Calculations on Bi3Te4 (R-3m, rhombohedral) with derived from the RPA on formation and cohesion (on r2SCAN's orbitals) yield a RPA formation energy of the compound per Bi atom of -0.35 eV.